First-principles data

Task: estimate the HSE06 hybrid DFT result for ordered Al0.25Ga0.75P0.5As0.5 (I4/mmm, no. 139) (remark: doubtful: it includes the strain energy of another functional's geometry).
Answer: energy of mixing from Al2PAs and Ga2PAs in the P4/mmm structure 8.459 meV/atom